formula, system, method, remark, Bader charge of Zr (ground state) [e], "Bader charge of Zr (with the core hole, counting its charge) [e]"
bare monoclinic ZrO2(-111), "surface Zr atom (bonded to 6 O, and to F of the adsorbate; 0.8 Å below the adsorbate-free surface's top heavy atom) beside intact adsorbed HF, coverage 0.75 per nm²", r2SCAN on r2SCAN+rVV10 geometries, "at best metastable, as a reacted form is lower", 2.64, 2.69